Calculated properties

MgInSnSb (P4mm), +0.75% uniaxial strain along [001] | DFT (PBEsol) | strain energy per atom 0.058 meV atom⁻¹ | stress along the uniaxial loading direction (positive for tension) 0.224 GPa
LiTcO4 (Cmcm, No. 63) | r2SCAN meta-GGA | strong-absorption onset (α = 10 μm⁻¹) 3.728 eV | 589 nm reflectivity 15.52 % | refractive index at 589 nm 2.300 | absorption index k at 589 nm 0.000 | refractive index at 193 nm 2.605 | absorption index k at 193 nm 0.954
H2AlCl5 (P1, No. 1) | DFT-LDA (remark: doubtful) | hole effective mass (harmonic mean over directions) 6.589 m_0
ordered Hf0.25Zr0.5Ti0.25N (Pmm2, No. 25) | HSEsol | near-Fermi-level density of states (DOS, window half-width ≈ 0.4 eV) 0.295 states/eV per atom
ordered TiMnIrGa0.5Al0.5 (P-4m2, No. 115), on the lattice of Ti2Mn2Co2GaAl | DFT (PBEsol) | avg. NN distance rNN 2.499 Å | ⟨d⟩ from the Ir site to its 8 NNs 2.504 Å
CdAl2O4 (P-42m, No. 111), on the lattice of CdGa2O4 | r2SCAN meta-GGA | polycrystalline shear modulus in the Voigt-Reuss-Hill approximation 45.72 GPa | Young's modulus (Voigt–Reuss–Hill average) 116.8 GPa | elastic stiffness c11 125.8 GPa | elastic stiffness c12 81.39 GPa | elastic stiffness c13 56.06 GPa
Ta7Co6 (R-3m), +1% biaxial strain in the (0001) plane, other dimensions held | SevenNet-l3i5 (machine-learned potential) | strain energy per atom 4.437 meV atom⁻¹ | mean in-plane normal stress in the tension-positive convention 4.811 GPa
Mn2Ga2Si (P-3m1, No. 164), spins ferromagnetic | r2SCAN meta-GGA | near-Fermi-level density of states (DOS, window half-width ≈ 0.4 eV) 0.481 states/eV per atom | spin polarization near the Fermi level -19.35 % | maximum site-projected spin moment 2.393 μ_B
ordered GaP0.25As0.25Sb0.5 (Amm2, No. 38), at 1 GPa | r2SCAN meta-GGA | K0 69 GPa
Mn2Ga2S5 (P-3m1), spins ferromagnetic | HSE06 hybrid DFT | magnetic moment 1.11 μB per atom
La3CuZrS7 (P63, No. 173) | HSE06 hybrid DFT | calculated band-gap energy 2.83 eV
Mg2Sc2O5 (P63/mmc, No. 194), -1.5% uniaxial strain along [1-100] | DFT (PBEsol) | mean atomic volume 12.1 A^3/atom
Ca4Sb2S (I-42d) | HSE12s | calculated minimum direct energy gap 1.703 eV
NiCu (Pm-3m, No. 221) | revTPSS | calculated band-gap energy 0.00 eV
MnFe4Co3 (Pmm2) | HSE06 hybrid DFT (remark: doubtful: it relaxed to a cell whose proportions differ from the given one's by over 8%) | mean atomic volume 12.3 A^3/atom
AgBi2 (P-3m1, No. 164) | DFT (PBEsol) | K0 62 GPa
ordered RhIn0.2Al0.8 (P4/mmm, No. 123) | HSE06 hybrid DFT | calculated band-gap energy 0.00 eV
antifluorite Mg2Ge (Fm-3m, No. 225) | DFT (PBEsol) | polycrystalline longitudinal elastic wave velocity vl 5.948 km s⁻¹ | S-wave velocity of the polycrystalline material 3.722 km s⁻¹ | Debye temperature from elastic constants 439.4 K; vs measured: Debye temperature = 363 K (300 K)
Ti6ZnGa (Pm-3, No. 200) | SOGGA | formation energy per atom -0.26 eV atom⁻¹
Pt2Cu3Ga2 (R3m, No. 160) | DFT (PBEsol) | formation energy per atom -0.13 eV atom⁻¹
Fe4CoAl2 (R-3m, No. 166), on the lattice of Fe4CoGa2 | r2SCAN meta-GGA | magnetic moment 1.46 μB per atom
ZrNb3Se8 (R-3m, No. 166), +2.4% biaxial strain in the (0001) plane, other dimensions held | vdW-DF-C09 | near-Fermi-level density of states (DOS, window half-width ≈ 0.4 eV) 0.599 states/eV per atom
Fe4IrCoSi2 (P-4m2, No. 115) | DFT (PBEsol) | mean atomic volume 11.3 A^3/atom
CSe2 (P42/mnm, No. 136), at 1 GPa | HSE06+D3 | frequency of the lowest Γ-point optical mode (negative values denote imaginary frequencies) 32.16 cm-1